Computed values

DFT (LDA) gives Sc2Ge2S5 (P-3m1) a theoretical smallest direct gap of 0.859 eV.